Hf3ZrSSe7, 2D form / HSE03 / electron affinity 4.97 eV
CuTe (Fm-3m) / LDA / computed bandgap 0.00 eV
tetragonal In2Ga2Al3P7 (I-4m2), -3% uniaxial strain along [001] / SevenNet-l3i5 (machine-learned potential) / mean atomic volume 22.1 Å^3/atom
cubic LaHF (F-43m), at 12 GPa / r²SCAN (remark: without LO-TO splitting) / highest Γ-point phonon frequency 1000 cm⁻¹
cubic perovskite BaTiO3 / GGA-PBE / lowest q = 0 optical phonon frequency ν_opt (minus sign if imaginary) -247.4 cm⁻¹ / relative permittivity εr (electronic contribution, averaged over directions) 6.782 / long-wavelength refractive index n∞ averaged over polarisation directions 2.604 / ne − no 0.000; vs measured: refractive index 2.4 (cubic perovskite, single crystal, paraelectric phase); BaTiO3 (P4mm): electronic permittivity 5.76 (square of refractive index); BaTiO3 (tetragonal, P4mm): size of the birefringence 0.055 (single crystal, at 589 nm, 298 K, optically negative, nc < na)
orthorhombic Al3B3N5Sb (Amm2) / PET-OMAD-S (machine-learned potential) / formation energy from the elements -0.38 eV/atom
orthorhombic MgZn3O4 (Amm2), -3% uniaxial strain along [010], other dimensions held / GGA-PBE / E_strain 6.424 meV atom⁻¹ / uniaxial stress (+ tensile, − compressive) -5.054 GPa
trigonal LaLuAl2O6 (P-3m1) / SevenNet-l3i5 (machine-learned potential) (remark: without LO-TO splitting) / highest Γ-point phonon frequency 810 cm⁻¹
monoclinic SnSi2O6 (C2) / r²SCAN+D3(BJ) / computed direct band gap 4.323 eV
orthorhombic Au3Sb (Pmmn) / GGA-PBEsol / mean density of states in a window of roughly ±0.2 eV centred on EF 0.328 states/eV per atom / energy relative to the Pmm2 phase -29.95 meV atom⁻¹
Sn (Pm-3m), started as R-3m / SevenNet-l3i5 (machine-learned potential) / energy relative to the Pm-3m phase 0.00 meV atom⁻¹
tetragonal In2AlAs3 (I-4m2) / MACE-MPA-0 (machine-learned potential) / incompressibility 59 GPa